When SiC (space group No. 6) is calculated with GFN1-xTB (tight binding), the D(E) averaged from about 0.4 eV below to about 0.4 eV above E_F is 0.103 states/eV per atom.
When a (11-20)-oriented AlBN2 surface (space group No. 156) (8.6 Å thick) is calculated with DFT (PBEsol), the specific surface energy is 1.1 J/m2.
We ran r2SCAN meta-GGA on the (010) surface of In4GaAs2Sb3 (space group Cm) (4.4 Å film) and found that its IP is 5.1 eV.
When the (110) surface of MgHfN2 (space group I-42d) (6.9 Å film) is calculated with HSE06@PBE, the calculated bandgap energy is 2.2 eV.
We ran BLYP on a (0001)-oriented alpha-quartz SiO2 surface (space group No. 152) (9.2 Å thick) and found that its IP is 8.2 eV. Experiment gives SiO2 (amorphous) an ionisation energy of 9.4 eV.
When the (110) surface of BNbO4 (space group I41/amd) (6.6 Å film) is calculated with DFT (PBEsol), the specific surface energy is 1.5 J/m2.
We ran PET-OMAD-S (machine-learned potential) on CdBe4S3Se2 (space group No. 160) and found that its atomic volume is 17 Å³ per atom.
We ran r2SCAN meta-GGA on a film with its surfaces parallel to the (001) planes of TiGe2 (titanium germanide) (roughly 11 angstroms thick) and found that its D(E) averaged from about 0.2 eV below to about 0.2 eV above E_F is 0.647 states/eV per atom.
When BiSbSeTe2 (space group R3m) is calculated with MACE-MPA-0+D3(BJ) (machine-learned potential), the incompressibility is 36 GPa.
We ran r2SCAN meta-GGA on ordered Hf0.5Ti0.5O2 (space group No. 119) and found that its atomic volume is 13 Å³ per atom.
When the (10-10) surface of hcp Ru (space group P63/mmc) (7.1 Å film) is calculated with MACE-MPA-0 (machine-learned potential), the specific surface energy is 2.9 J/m2.
When a (100) slab of Ta5MoC6 (tantalum molybdenum carbide) (space group No. 12) (9.4 Å thick) is calculated with DFT (PBEsol), the specific surface energy is 3.5 J/m2.